Task: estimate the r2SCAN with spin–orbit coupling result for electrons in the conduction band of SrBiO3 (C2/c) (remark: The undoped crystal's own electrons and holes change the coefficient by 10 μV/K or more up to 10¹⁸ per cm³ at 900 K, and the second set's often at heavier doping and lower temperature too. Those values hang on the gap, and on giving electrons and holes the same relaxation time. r2SCAN usually makes a gap too narrow. HSE06 gives these bands a gap of 1.29 eV).
Answer: highest power factor normalised by the relaxation time at room temperature 5.9 ×10¹⁰ W/(m K² s), highest power factor normalised by the relaxation time at 600 K 18 ×10¹⁰ W/(m K² s) and highest power factor normalised by the relaxation time at 900 K 32 ×10¹⁰ W/(m K² s)